DFT results

| crystal | system | theory | maximum harmonic frequency ω_max [1/cm] |
|---|---|---|---|
| aqueous-phase [VO(OH)(H2O)4]+ | distorted octahedral, doublet | B3LYP-D4/C-PCM with no outer waters | 3830 |
| [Bi(NH3)6(H2O)]³⁺(aq) | capped octahedral, singlet | B3LYP-D4/C-PCM with no outer waters | 3838 |